Computed values

GaAl5As5Sb (Pm), neutral vacancy on the As sublattice (VAs) (site 4 of 5), 48-atom cell | BEEF-vdW | total magnetic moment per cell 0.995 Bohr magnetons | largest local magnetic moment (spin contribution) 0.052 Bohr magnetons
BaTaRuAs2 (I-4m2), Ge on the As site (GeAs), 1 in 10 | DFT (r2SCAN) | unit-cell parameter a 3.973 Å | cell parameter along the c axis 14.20 Å | ⟨d⟩ from the doped site to its 4 NNs 2.575 Å | relative change in mean atomic volume 0.079 %
wurtzite-derived beta-CuGaO2, S on the O site (SO) (site 2 of 2), 1 in 16 | rev-vdW-DF2 (remark: doubtful: it includes the strain energy of another functional's geometry) | substitutional energy 1.70 eV
WSi2C3(010) surface (Imm2), 9.6 Å film | HISS | near-Fermi-level density of states (DOS, window half-width ≈ 0.2 eV) 0.148 states/eV per atom
baddeleyite-type TiO2 (P21/c), W substituting for Ti, 1 in 8 | hybrid DFT (HSE06) | computed largest energy gap near the Fermi level 2.539 eV | computed E_LUMO − E_HOMO 1.004 eV | total magnetic moment per cell 2 Bohr magnetons | largest local magnetic moment (spin contribution) 0.932 Bohr magnetons; vs lab value: undoped TiO2 (phase not stated): band gap 3.2 eV (bulk)
CrSbSe(001) surface (P2_13), 9.4 Å film | DFT (r2SCAN) | magnetic moment per atom 1.00 μB per atom
Pt4Cu3Al(100) surface (C2/m), 3.9 Å film | hybrid DFT (HSE06) | near-Fermi-level density of states (DOS, window half-width ≈ 0.2 eV) 0.221 states/eV per atom
Sr2Pd(101) surface (I4/mcm), 5.1 Å film | r2SCAN+SOC (remark: doubtful: it includes the strain energy of another functional's geometry) | surface energy 0.46 J/m2
K4Ta3BiO12 (Im-3m), Ti on the Ta site (TiTa), 1 in 6 | r2SCAN+D3(BJ)-ATM (remark: doubtful) | total magnetic moment per cell 0.188 Bohr magnetons | largest local magnetic moment (spin contribution) 0.022 Bohr magnetons
MgCd2S2Se (Cm), neutral vacancy on the Cd sublattice (VCd) (site 4 of 4), 36-atom cell | DFT (LDA) | computed largest energy gap near the Fermi level 1.157 eV | computed E_LUMO − E_HOMO 1.157 eV
SrLaAgSTe2 (Cmcm), (010) surface, 21.6 Å film | WC (remark: doubtful: it includes the strain energy of another functional's geometry) | surface energy 0.60 J/m2
Ba2MgAu(11-20) surface (R3m), 9.5 Å film | vdW-DF-C09 | near-Fermi-level density of states (DOS, window half-width ≈ 0.2 eV) 0.695 states/eV per atom